Simulation summary

Zr2NbRh (P4/mmm) by SCAN → formation enthalpy -0.45 eV/atom
Li2TlAsO4 (I-42m) by DFT-r2SCAN → formation enthalpy -1.68 eV/atom
Mg4RhNi (I422) by DFT-HSE06 → formation enthalpy -0.35 eV/atom
CaNbO3 (Imma) by DFT-PBEsol → formation enthalpy -2.88 eV/atom
Hg2SeTe (Pmmn) by DFT-HSE06 (remark: doubtful: it includes the strain energy of another functional's geometry) → formation enthalpy -0.07 eV/atom
NbIr7 (Fm-3m) by r2SCAN+SOC → formation enthalpy -0.28 eV/atom
MgScB4 (Pmma), superlattice period 2 + 2 by DFT-PBEsol → formation enthalpy -0.52 eV/atom
BaZn2Si2 (P-3m1) by DFT-PBEsol → formation enthalpy -0.07 eV/atom
Ti3NbB4 (Cm) by DFT-PBEsol → formation enthalpy -0.88 eV/atom
CuSnAsSe (R3m) by DFT (LDA) → formation enthalpy -0.15 eV/atom
potassium hexafluoroplumbate (P-3m1) by DFT (LDA) → formation enthalpy -2.60 eV/atom
La3Y2LuSb3P3 (Cm) by optB88-vdW (remark: doubtful: it includes the strain energy of another functional's geometry) → formation enthalpy -1.42 eV/atom
Ti3Ru (Cmcm) by DFT-HSE06 (remark: doubtful: it includes the strain energy of another functional's geometry) → formation enthalpy -0.44 eV/atom
Cu2Si (P-62m) by DFT (LDA) → formation enthalpy -0.03 eV/atom
Pt3Sb (P6_3/mmc) by DFT-PBEsol → formation enthalpy -0.11 eV/atom
Cs2PbZnF6 (Fm-3m) by LAK (remark: doubtful: it includes the strain energy of another functional's geometry) → formation enthalpy -2.94 eV/atom
Si5C2Ge3 (R3m) by DFT-HSE06 → formation enthalpy 0.38 eV/atom
Sr3GeN3 (R-3) by DFT-r2SCAN → formation enthalpy -0.81 eV/atom
SnReS3Se (P3m1) by vdW-DF3-opt1 → formation enthalpy -0.24 eV/atom
NiAs-type niobium monosulfide, atoms initially in the NiAs-type arrangement by RPA@r2SCAN (remark: doubtful: it includes the strain energy of another functional's geometry) → formation enthalpy -1.15 eV/atom
Mg8NiRh3 (C2/m) by SevenNet-l3i5 (machine-learned potential) → formation enthalpy -0.35 eV/atom
Sr2LaHfO6 (C2/m) by DFT (LDA) (remark: doubtful: it includes the strain energy of another functional's geometry) → formation enthalpy -3.35 eV/atom
Sc4HfCu (P4/mmm) by DFT-r2SCAN → formation enthalpy -0.06 eV/atom
WTeO6 (R-3) by RPA@r2SCAN → formation enthalpy -1.53 eV/atom
Pb2Sn2HgS5 (Cm) by BEEF-vdW → formation enthalpy -0.46 eV/atom
BeZnSn2Sb3P (P1) by PET-OMat-S (machine-learned potential) → formation enthalpy -0.05 eV/atom
BaMg2SbBi (P3m1) by DFT (LDA) → formation enthalpy -0.74 eV/atom
TiSn3O8 (Immm) by DFT-r2SCAN → formation enthalpy -2.21 eV/atom
NiAu2In (P4/mmm) by vdW-DF-C09 → formation enthalpy -0.05 eV/atom
Y2InN (R-3m) by DFT-r2SCAN → formation enthalpy -1.22 eV/atom
SrHfP2O8 (P-3m1) by DFT-PBEsol → formation enthalpy -2.89 eV/atom
Ti3SnN2 (P6_3/mmc) by MS-PBEl (remark: doubtful: it includes the strain energy of another functional's geometry) → formation enthalpy -1.25 eV/atom